DFT results

## amorphous SiO2 with 4.1 F per nm², etch step (*O)2SiF2 + COF2(g) → (*O)SiF3 + *OCOF (COF2 breaking the Si-O back bond; once the site has reacted with 1 HF), at the Si that starts bonded to F at 1.56, F at 1.57, O at 1.60 and O at 1.60 Å, whose 1.60 Å bond breaks, 1.45 nm² cell
r2SCAN+rVV10 results
remark: one patch of a glass that a learned potential made; one site of one small amorphous model; the surface is metastable, as it has a lower form
ZPE(TS) − ZPE(adsorbed reactant): -0.02 eV
ZPE(TS) − ZPE(separated reactants): 0.01 eV
ΔZPE for reactant adsorption: 0.02 eV
change in zero-point energy from the separated reactants to the product: 0.03 eV

## Ge(100)(2×1)-Br, one Br atop each dimer atom, etch step (*Ge)GeBr3 + F(g) → *Ge• + GeBr3F(g) (F• breaking the last Ge-Ge back bond; once the site has reacted with 2 Br2), 1.28 nm^2 surface supercell
r2SCAN+rVV10 results
remark: includes the strain of a crowded layer
zero-point vibrational energy correction to the barrier from the adsorbed state: 0.00 eV
zero-point correction to the apparent activation barrier, measured from the separated reactants: 0.02 eV
ΔZPE of adsorption before reaction: 0.03 eV

## dimerized Si(100)-(2×1) with one terminal Si-H bond per dimer atom, etch step (*Si)2(*SiH)Si• + SF4(g) → (*Si)2(*SiH)SiF + SF3(g) (the dangling bond taking F from SF4), supercell cross-section 1.18 nm²
r2SCAN+rVV10 results
ZPE(TS) − ZPE(adsorbed reactant): -0.04 eV
ZPE(TS) − ZPE(separated reactants): -0.04 eV
ΔZPE for reactant adsorption: 0.01 eV

## clean GaAs(110), reaction Ga(C2H5)3(g) → Ga(C2H5)2* + C2H5* (dissociative adsorption; Ga(C2H5)2 goes to the As atom and C2H5 to the Ga atom) at two top atoms that face each other across a trough (bare Ga and bare As), 1.35 nm² cell
r2SCAN+rVV10 results
zero-point correction to Ea from the adsorbed state: -0.02 eV
ΔZPE of the transition state relative to the separated reactants: -0.03 eV
zero-point correction to E_ads before reaction: -0.01 eV
zero-point vibrational energy (ZPVE) correction to the reaction energy of the product relative to the separated reactants: 0.00 eV